Calculations on CrCoPt2 [P4/mmm] (+1.5% biaxial strain in the (001) plane) with HSE12s (remark: doubtful: it relaxed to a cell whose proportions differ from the given one's by over 8%) yield a magnetic moment per atom of 1.57 μ_B/atom.